Computed values

According to transition-state theory on HSE06-D3(BJ)//r2SCAN+rVV10, tetrakis(dimethylamido)titanium adsorbed on a full inhibitor layer of bis(dimethylamino)dimethylsilane (bound by SiMe2(NMe2)2 + H* → SiC4H12N* + C2H7N; 2.0 per nm²), less one molecule per cell, on a-TiO₂ (4.1 OH/nm²) (1.46 nm² cell) (remark: not checked against measurements; one patch of a glass that a learned potential made; with estimated vibrations) has a kB T² d ln k_des/dT for molecular desorption at 250 °C of 1.43 eV, a lg(k_des/s⁻¹), molecular desorption, T = 150 °C of 7.3, a lg(k_des/s⁻¹), molecular desorption, T = 250 °C of 10.6 and a lg(k_des/s⁻¹), molecular desorption, T = 350 °C of 12.8.
At the DFT-r2SCAN level, a Ga atom (bonded to 4 O at 1.82 to 1.88 Å) in reduced-density amorphous InGaZnO₄ (ρ = 4.75 g cm⁻³) (defect-free, quenched sample 1) (remark: such values missed their lab check; a learned potential made the glass) shows a ⁷¹Ga QCC (C_Q) of -13.4 MHz and a ηQ of 0.86.
According to r2SCAN ΔSCF on r2SCAN+rVV10 geometries, a C atom (in C2H6NSi; bonded to 3 H and N; one of 2 alike) of reacted SiH3(NMe2) (split into C2H7NSi (on Ru) and 2 × H (on Ru)) on Ru(0001), with a quarter layer of O in hcp hollows (2×2) (coverage 0.99 per nm²) (remark: not checked against measurements; other products may be lower) has an initial-state part of the C 1s shift (relative to C bonded to 3 H and N in gaseous SiH3(NMe2), after adding the adsorbate-free surface's work function) of 1.23 eV.
According to detailed balance with unit sticking on optB88-vdW//rev-vdW-DF2, AlH₃(N(CH₃)₃)* on Co(0001) (remark: the same calculation in rev-vdW-DF2 missed its lab check on binding energies) has a log₁₀ of the desorption rate coefficient in s⁻¹ at 200 °C of -11.5, a log₁₀ of the desorption rate coefficient in s⁻¹ at 300 °C of -6.5 and a log₁₀ of the desorption rate coefficient in s⁻¹ at 400 °C of -3.0.
At the RPBE-D3//r2SCAN+rVV10 level, HfCl₄ adsorbed on bare Si(111), with adatoms and rest atoms (2×2) (coverage 0.65 per nm², reacted: split into HfCl3 (on Si) and Cl (on Si), 1 Hf-Cl bond opened) (remark: the same calculation in r2SCAN+rVV10 missed its lab check; other products may be lower) shows a reaction energy for chemisorption from the gas, with reaction at the surface (negative = exothermic) of -1.36 eV.
At the CCSD(T)//ωB97X-D3(BJ) level, the gas-phase ligand-exchange reaction PtF₆ + AlH(CH₃)₂ → PtHF₅ + Al(CH₃)₂F (remark: not checked against measurements; a large T1 diagnostic; a species has a lower, rearranged form; strong spin-orbit coupling is left out) shows a molar reaction enthalpy ΔrH at T = 298 K of -288.1 kJ mol⁻¹.
According to PBE0-D3(BJ)/SMD//B3LYP-D4, Ga–O bond cleavage in Ga(OH)₂(H₂O)-OGa(OH)₂(H₂O) (a cluster model of Ga₂O₃) by F⁻ in aqueous solution (3 further explicit waters, etchant at 1 mol/L, a path on which the metal first binds the new group) (remark: this method missed its lab check; the metal has fewer neighbors than in many solids, so may react far more easily than its film; the metal may hold too few waters; ωB97M-V's barriers on metals are below measured ones; forms with a further bridge, which can be much lower, were left out) has a Gibbs free energy of activation ΔG‡ at 25 °C for the greatest climb from the reactants or any previously reached minimum of 34.7 kJ mol⁻¹ and a decadic logarithm of the Eyring–Polanyi rate per bond in s⁻¹ at 25 °C with etchant at 1 mol dm⁻³ of 6.7.
According to a collision-limit estimate on CCSD(T)//PBE0-D3(BJ), the gas-phase reaction PtMe2(tmeda) → PtMe(tmeda) + Me (tmeda: tetramethylethylenediamine) (remark: not checked against measurements) has a log10 of the upper limit to the high-pressure-limit rate constant (s⁻¹) at 200 °C of -15.6, a log10 of the upper limit to the high-pressure-limit rate constant (s⁻¹) at 300 °C of -9.5 and a log10 of the upper limit to the high-pressure-limit rate constant (s⁻¹) at 400 °C of -5.2.
At the RPBE level, a 2-atom Ni cluster on TiN(111) capped by 1 ML O occupying the N sites of the following layer (unreacted with the surface) (remark: the same calculation in r2SCAN+rVV10 missed its lab check; rests on an intact structure that is metastable against reacting with the surface; an idealized termination) shows an energy of the heaped or upright form less the flat-lying form of 0.30 eV.
According to RPBE//rev-vdW-DF2, SiH₂Cl₂* → SiHCl₂* + H* on Ru/Si-terminated RuSi(110) with the CsCl structure (remark: not checked against measurements) has a ΔrE for separately adsorbed species of -0.04 eV.
At the DFT-r2SCAN level, a Zn atom (bonded to 4 O; 2.51 Å from the defect) at interstitial H (charge +1; as a hydroxyl; nearest metals Zn at 2.2 Å, Zn at 2.5 Å, In at 2.6 Å, In at 2.8 Å and In at 2.8 Å) in amorphous In-Ga-Zn oxide (In:Ga:Zn = 1:1:2) (remark: not checked against measurements; a learned potential made the glass; without the cell's charged background, about 0.2 eV higher per unit of positive charge; with the core hole its sign may differ) shows an initial-state contribution to the Zn 1s binding energy shift from the average over Zn atoms in the defect-free film of 0.03 eV and an initial-state Zn 1s core-level binding energy shift relative to the same atom in the defect-free structure of 0.33 eV.
At the r2SCAN+rVV10//rev-vdW-DF2 level, B2 adsorbate on CoSi₂(111), Si-terminated (remark: the same calculation in rev-vdW-DF2 missed its lab check) shows a ΔEf [BH₃(g)/H₂(g) reference] of -1.46 eV.
According to rev-vdW-DF2, Al(CH3)Cl adsorbed on Cu(111) has a nearest surface Cu distance from adsorbate Al of 2.48 Å, a nearest surface Cu distance from adsorbate Cl of 2.52 Å, an adsorbate Al–C bond length of 1.95 Å, an adsorbate C–H bond length of 1.10 Å and an adsorbate Al–Cl bond length of 2.25 Å.
At the transition-state theory on rev-vdW-DF2//r2SCAN+rVV10 level, the reaction C2H3O2* + H2 → AcOH + H* at a full inhibitor layer of acetic acid (bound by AcOH + OH* → C2H3O2* + H2O; 6.7 per nm²) on a-HfO₂ (6.7 OH/nm²) (1.19 nm² cell, gas at 10 Pa) (remark: r2SCAN+rVV10 missed its lab check on layers' densities and losses; an approximate top, which may be no true saddle; an unconfirmed saddle; one patch of a glass that a learned potential made; the loss may only thin the layer; with estimated vibrations) shows a common logarithm of the net per-site reaction rate in s⁻¹ at 150 °C, competition from other reactions ignored of -20.1, a common logarithm of the net per-site reaction rate in s⁻¹ at 250 °C, competition from other reactions ignored of -15.4, a common logarithm of the net per-site reaction rate in s⁻¹ at 350 °C, competition from other reactions ignored of -12.2 and a common logarithm of the net per-site reaction rate in s⁻¹ at 450 °C, competition from other reactions ignored of -10.0.
At the RPBE//PBE0-D3(BJ) level, the gas-phase reaction Al(N(CH3)2)2Cl → Al(N(CH3)2)Cl + N(CH3)2 (remark: not checked against measurements) shows an enthalpy change for the reaction at 298 K of 309.3 kJ mol⁻¹.
At the optB88-vdW//rev-vdW-DF2 level, the elementary step CH₂CH* → CH₂C* + H* at the Al/Sc-terminated (111) surface of Al₃Sc (remark: not checked against measurements) shows a ΔrE for separately adsorbed species of -0.17 eV.